| crystal | symmetry | case | method | remark | result |
|---|---|---|---|---|---|
| P63mc 4H-SiC with 1.56% substitution of C by Bi (7.6×10²⁰ cm⁻³) | - | neutral dopants periodically arranged on hexagonal sites (4 Si neighbors, symmetry 3m), undoped lattice constants from r2SCAN, SOC omitted | TASK on r2SCAN geometries | the same calculation in HSE06 missed its lab check; another form is close in energy, and other methods may prefer it | optical effective mass along c (undoped host with as many electrons in rigid bands) 0.497 m_e; optical effective mass perpendicular to c (undoped host with as many electrons in rigid bands) 0.373 m_e |
| gas-phase formation of SiClI3 and HCl from SiCl2I2 and HI by protonolysis | - | - | r2SCAN-D4//ωB97X-D3(BJ) | the same calculation in ωB97M-V missed its lab check on activation energies | activation enthalpy at 298 K (from separated reactants, singlet path) 155.2 kJ/mol |
| amorphous La2O3 | - | reaction La-O + H2 → La-H + H-O of one molecule with one La-O bond, at one 2.39 Å bond picked for a low transition state and for a low product, with the attacked La bonded to 6 O, and the leaving O to 3 La at angles of 105° and 106° to the bond | r2SCAN on r2SCAN+rVV10 geometries | not checked against measurements; a learned potential made the glass; the search is unsure in glasses with a metal | energy of the molecule beside the bond before it reacts (relative to the free gas and the empty glass) 0.21 eV |
| Si–O cleavage reaction Si(CH3)(OH)2–OSi(OH)3 + 2 HF in water (cluster model of low-k OSG) | - | associative reaction path, 1 M etchant as a preformed complex, 3 added explicit waters | ωB97M-V/SMD//B3LYP-D4 | this method missed its lab check | Gibbs energy barrier at 25 °C (largest rise from the reactants or any minimum reached first) 66.7 kJ/mol; log10 of the Eyring rate per bond in s⁻¹ (25 °C, 1 mol/L of preassociated etchant) 1.1 |
| extra Rh atom in amorphous SiOₓ with x = 1.75 | - | averaged over the lowest-energy site in each cell | r2SCAN | not checked against measurements; the glass is a bond-switching model; inside a band | transition level above valence band (+2/+1) -0.79 eV |
| hexagonal boron nitride | - | antisite N on the B sublattice neighboring an O substitutional on N, at the measured lattice, charge 0, Cs symmetry, atom: the defect's N, with 2 N as neighbours | r2SCAN | - | on-site force constant (stiffest axis, with all other atoms held) 33.1 eV/Å²; on-site force constant (middle axis, with all other atoms held) 31.2 eV/Å²; on-site force constant (softest axis, with all other atoms held) 10.3 eV/Å² |
| reconstructed variant of F-bearing amorphous Al2O3 | - | recoil ejection of O from the surface, O recoil perpendicular to and away from the surface, site 1.41 Å below the outermost atom, 3 O–Al surface bonds, cell area 1.11 nm², 0 K | HSE06 on r2SCAN geometries | not checked against measurements; a learned potential made the glass | frozen-atom removal energy (to take neutral O far away with every atom frozen) 9.61 eV |
| aqueous [Co(C2O4)(H2O)4]⁺/[Co(C2O4)(H2O)4] redox couple | - | ligand, in any protonation state: oxalate | LC-ωPBE-D3(BJ)/SMD//B3LYP-D4 with no outer waters and a literature proton hydration energy | the same calculation in ωB97M-V/SMD missed its lab check; the method's mean absolute error on like measurements is 0.44 V | standard reduction potential vs SHE 1.82 V |
| ZnF2(110) | - | ligand transfer F* + NbCl5 → Cl* + NbFCl4, which hands Cl to a top Zn atom (originally bonded to 5 F), 1.65 nm² cell | rev-vdW-DF2//r2SCAN+rVV10 | not checked against measurements; the product has a lower form | reaction energy (from the most strongly bound state found to the separated products) 1.61 eV |
| reaction Pt(CH3)3(Cp)* → Pt(CH2)(CH3)2(Cp)* + H* on Si-terminated PtSi(011) (axes b < a < c) precovered with 5.7 I per nm² | - | 1.58 nm² of surface per periodic cell | rev-vdW-DF2 | this method missed its lab check on clean surfaces' barriers; it binds differently on the clean surface | energy of the transition state less that on the clean surface, both relative to the gas 1.62 eV |
| excess hydrogen atom in a-W4N | - | one supercell, highest-energy transition state of the easiest percolating path, with W atoms at 1.70, 1.77 and 1.80 Å, ZPE not included | r2SCAN | not checked against measurements; for H in metallic glasses such barriers are mostly above the measured ones; a learned potential made the glass | activation energy of permeation (per atom, from H2 gas) 0.75 eV; activation energy of diffusion 0.91 eV |
| monoclinic hafnium oxide | P2_1/c | Ba substitutional on Hf neighboring Cu in an interstitial position, ground-state configuration in each charge state | r2SCAN | not checked against measurements | lowest principal value of the elastic dipole (positive if it expands the crystal) (charge -1, Fermi level at the valence band top) 19.6 eV; middle principal value of the elastic dipole (positive if it expands the crystal) (charge -1, Fermi level at the valence band top) 31.7 eV; highest principal value of the elastic dipole (positive if it expands the crystal) (charge -1, Fermi level at the valence band top) 43.0 eV |
| non-crystalline In–Ga–Zn oxide with [In]:[Ga]:[Zn] = 5:1:6 | - | 90 O atoms, pristine structure from quench run 5 | r2SCAN | not checked against measurements; a learned potential made the glass | mean initial-state O 1s binding-energy shift (of the 4 bonded to 2 In, 1 Ga and 1 Zn, relative to the mean of all) 0.11 eV; mean initial-state O 1s binding-energy shift (of the 9 bonded to 2 In and 1 Zn, relative to the mean of all) -0.25 eV; mean initial-state O 1s binding-energy shift (of the 20 bonded to 2 In and 2 Zn, relative to the mean of all) -0.04 eV; mean initial-state O 1s binding-energy shift (of the 5 bonded to 3 In, relative to the mean of all) -0.48 eV; mean initial-state O 1s binding-energy shift (of the 14 bonded to 3 In and 1 Zn, relative to the mean of all) 0.08 eV; mean initial-state O 1s binding-energy shift (of the 4 bonded to 1 In, 1 Ga and 1 Zn, relative to the mean of all) 0.21 eV |
| non-crystalline In–Ga–Zn oxide with [In]:[Ga]:[Zn] = 2:3:1 | - | O atom (bonded to 2 In and 1 Zn; 3.65 Å from the defect) at interstitial H (charge -1; as H on metal; nearest metals In at 1.9 Å, In at 2.0 Å, Ga at 2.7 Å, In at 3.1 Å and Zn at 3.2 Å) | HSE06 on r2SCAN geometries | such values missed their lab check; a learned potential made the glass; usually not the lowest form at this charge; includes a lasting rearrangement of the glass | quadrupole coupling C_Q of ¹⁷O 3.42 MHz |
| MoSi2(10-11) surface reaction SiHI3* → SiI3* + H* (hexagonal crystal structure, Si-terminated slab) | - | - | harmonic transition-state theory on optB88-vdW//rev-vdW-DF2 | the same calculation in rev-vdW-DF2 missed its lab check on barriers; the saddle is mainly another motion than the bond's breaking; further bonds break past the saddle | log10 of the forward rate constant in s⁻¹ (200 °C) 11.4; log10 of the forward rate constant in s⁻¹ (300 °C) 11.7; log10 of the forward rate constant in s⁻¹ (400 °C) 11.9; log10 of the reaction probability per collision from the gas (300 °C) 0.0 |
| amorphous Ga-Zn-O with Ga:Zn = 5:1 | - | Ga atom (neighbours O at 1.83, 1.84, 1.84 and 1.92 Å; nearest metal Ga at 2.81 Å; 3.63 Å from the defect) at interstitial H (charge +1; as a hydroxyl; nearest metals Ga at 2.3 Å, Ga at 2.4 Å, Ga at 2.7 Å, Ga at 2.9 Å and Ga at 3.0 Å) | LAK on r2SCAN geometries | such values missed their lab check; a learned potential made the glass | quadrupole coupling C_Q of ⁷¹Ga 21.6 MHz; field-gradient asymmetry η 0.10 |
| H-decorated O vacancy near the interface of amorphous Hf0.5Zr0.5O2 on amorphous SiO2 | - | d_int = 1.2 Å (in a-Hf0.5Zr0.5O2, from interface #1) | r2SCAN | one site in one model; a nearby site is lower; a lower state of another sort isn't counted; a lower structure may be missing; the passivant doesn't stay bonded at the defect; not checked against measurements | binding energy (positive if bound) relative to a free H atom (charge +2 before and after) 1.29 eV |
| C2H2* → CHC* + H* on Ru/Si-terminated RuSi(110) (CsCl-type) with 14.4 Si per nm² already adsorbed | - | 0.97 nm² of surface per periodic cell | harmonic transition-state theory on optB88-vdW//rev-vdW-DF2 | the same calculation in rev-vdW-DF2 missed its lab check on clean surfaces' barriers; the barrier may be too high, as the path starts above the reactants' lowest state; the surface itself rearranges; the barrier may be too low, as DFT didn't follow the whole path | log10 of the reaction probability per collision from the gas (300 °C) -0.1 |
| silicon | - | Au on a lattice site neighboring Mn in an interstitial position, charge 0, spin 2, about Cs symmetry, nucleus: Mn with 9 Si at 2.50 to 2.77 Å and 1 Au at 2.54 Å, part of the defect and with the most spin | PBEsol on HSE06 geometries | transition-metal guests' couplings missed their lab check; sensitive to the k-mesh; rough, as it's sensitive to the k-mesh; the orbital term is left out, and may be large | isotropic ⁵⁵Mn hyperfine coupling a -12.2 MHz; axial ⁵⁵Mn hyperfine coupling b (A∥ = a + 2b) 6.51 MHz |
| gallium arsenide | - | Be substitutional on Ga neighboring an O substitutional on As, charge -1, spin 1/2, about Cs symmetry, nucleus: As with 4 Ga at 2.44 to 2.46 Å, 2.46 Å from the atom with the most spin, mean of 2 alike | PBEsol on HSE06 geometries | this charge is never the stable one; the isotropic part lacks core polarization; in a test radical the isotropic part was over 25% off the all-electron value | isotropic ⁷⁵As hyperfine coupling a 68.7 MHz; axial ⁷⁵As hyperfine coupling b (A∥ = a + 2b) 11.7 MHz |
| Ga transport along the Σ11 (113)/[1-10] symmetric tilt grain boundary in face-centred cubic Rh | - | - | PBEsol | the same calculation in r2SCAN missed its lab check | energy of the substitutional Ga above the most stable state of Ga there 0.00 eV; energy of the pair of substitutional Ga and a vacancy on Rh sites above the most stable state of Ga there 1.58 eV; energy of the Ga interstitial or interstitialcy above the most stable state of Ga there 2.90 eV |
| beta-silicon nitride | P6_3/m | As substitutional on Si, 1E20 defects/cm3 of charge -3, As shifted off its lattice site (interstitial-like, adjacent vacancy), phonon scattering by carriers not included | HSE06 (partly with r2SCAN force constants) + T-matrix and Boltzmann transport | the same calculation in r2SCAN missed its lab check on dopants that give free carriers; the defect's scattering is probably a little low; this method makes the pure crystal's conductivity far too high | mean phonon-defect scattering rate from the force-constant change alone (2 THz) 1.2 ns⁻¹; mean phonon-defect scattering rate from the force-constant change alone (3 THz) 15 ns⁻¹; mean phonon-defect scattering rate from the force-constant change alone (4 THz) 80 ns⁻¹; mean phonon-defect scattering rate from the force-constant change alone (6 THz) 200 ns⁻¹; mean phonon-defect scattering rate from the force-constant change alone (8 THz) 230 ns⁻¹; mean phonon-defect scattering rate from the force-constant change alone (12 THz) 210 ns⁻¹ |
| monoclinic zirconia | P2_1/c | Se substitutional on O, charge +1, spin 1/2, on the O site with 3 Zr at a mean 2.09 Å, about C1 symmetry, nucleus: O with 4 Zr at 2.14 to 2.36 Å, 2.96 Å from the atom with the most spin | r2SCAN on HSE06 geometries | this charge is never the stable one; in a test radical the isotropic part was over 25% off the all-electron value | isotropic ¹⁷O hyperfine coupling a -10.1 MHz; axial ¹⁷O hyperfine coupling b (A∥ = a + 2b) -2.94 MHz |
| bare Ru(0001) slab | - | Br atom (bonded to Si) of intact adsorbed SiBr4, coverage 0.99 × 10¹⁴ cm⁻² | r2SCAN+rVV10 | at best metastable, as a reacted form is lower | bond length Br-Si 2.21 Å; height above the adsorbate-free surface's top heavy atom 5.7 Å |
| Al(C2H5)Cl* → AlCl* + C2H5* on Al-terminated Ni2Al3(10-11) | - | - | rev-vdW-DF2 | this method puts whole depositions too far uphill | reaction energy (each species adsorbed separately) -0.42 eV |
| germanium-doped Hf0.75Zr0.25O2 in the polar Pca2_1 phase, Ge on 3.12% of cation sites | - | fully relaxed (zero stress), one Hf23Zr8GeO64 SQS realization, single ferroelectric domain, Voigt axes 1 ∥ long lattice vector and 3 ∥ P counted from fluorite | PBEsol | not checked against measurements | elastic constant C44 85 GPa; elastic constant C55 81 GPa; elastic constant C66 122 GPa |
| pristine (010) facet of Pnma NiSi (smallest lattice constant b) | - | surface Si atom (bonded to 4 Ni and Si, and to C of the adsorbate; 0.2 Å above the adsorbate-free surface's top heavy atom; one of 2 alike) beside intact adsorbed dicobalt hexacarbonyl tert-butylacetylene, coverage 0.44 × 10¹⁴ cm⁻² | PBEsol ΔSCF on r2SCAN+rVV10 geometries | its lab check passed, but had no case like this; the thin slab distorts; the surface is metastable, as it has a lower form; partly dissociated, with a bond stretched by over 18%; a bond of the surface opens | core-level Si 2p3/2 binding energy (from the Fermi level, calibrated to one measured line) 99.56 eV; core-level Si 2p3/2 binding-energy shift (relative to the substrate's own line) -0.20 eV |
| *Co(CO)3(NO) → *Co(CO)2(NO) + *CO on CoAl(110) (Al/Co-terminated, Co precoverage 17.6 nm⁻²) | - | 0.91 nm² of surface per periodic cell | harmonic transition-state theory on rev-vdW-DF2 | this method missed its lab check on clean surfaces' barriers; only an estimate, as no saddle converged; may be too fast, as any rise to the separated fragments isn't counted; further bonds break past the saddle | log10 of the reaction probability per collision from the gas (300 °C) 0.0 |
| aqueous Hf(OH)F2-OHf(OH)3 + HF + H3O⁺ reaction (Hf–O cleavage, HfO2 cluster model) | - | with 3 extra waters treated explicitly, 1 mol L⁻¹ preassembled etchant, metal first coordinates the incoming group | r2SCAN-D4/SMD//B3LYP-D4 | this method missed its lab check; includes the metal's uptake of water; the metal may hold too few waters; forms with a further bridge, which can be much lower, were left out | Gibbs energy of the reactant complex relative to the separated reactants (25 °C) -155.4 kJ/mol; Gibbs energy of the first intermediate relative to the separated reactants (with the bond whole and a new group other than water on the metal, 25 °C) -187.4 kJ/mol; Gibbs energy of the second transition state relative to the separated reactants (2 H transfers, 25 °C) -151.6 kJ/mol; Gibbs energy of the second intermediate relative to the separated reactants (with the bond whole and a new group other than water on the metal, 25 °C) -194.5 kJ/mol; Gibbs energy of the third transition state relative to the separated reactants (Hf-O breaks, 25 °C) -137.1 kJ/mol; Gibbs energy of the product complex relative to the separated reactants (25 °C) -181.9 kJ/mol |
| α-cristobalite SiO2(101) with 4.9 single silanols per nm² | - | band of the symmetric C-H stretch of CH3 bonded to In (2 modes per cell) at the reacting site after the step O-SiMe3* + InMe3 → O-InMe2* + SiMe4 (earlier: SiMe3(NMe2) binds at O-H and loses NMe2 as HNMe2), 1.6 nm² cell | PBEsol | such values missed their lab check in r2SCAN+rVV10; another conformer than in r2SCAN+rVV10; the product may have lower forms | harmonic wavenumber (intensity-weighted mean) 2967 cm-1 |
| solution-phase equilibrium [Cd(C2HO4)(H2O)5]⁺ ⇄ [Cd(C2O4)(H2O)4] + H⁺ + H2O (solvent: water) | - | ligand, in any protonation state: oxalate | ωB97M-V/C-PCM//B3LYP-D4 with no outer waters and a literature proton hydration energy | the same calculation in ωB97M-V/SMD missed its lab check | pKa at 25 °C 0.9 |
| diffusion of the Cu vacancy along the coincidence interface of Al-terminated θ-CuAl2(001) with N-terminated WC-type TaN(0001) | - | near-coincidence 3:15 cell, rotated through 15°, TaN layer under 0.1% and -3.7% in-plane strain | r2SCAN | this method missed its lab check; an idealized interface; may depend on the cell's width | migration barrier (along [010]) 1.02 eV; migration barrier (along [-100]) 1.02 eV; migration barrier in the easiest direction minus the bulk's 0.18 eV; migration barrier in the easiest direction minus the bulk's, plus the segregation energy -0.61 eV |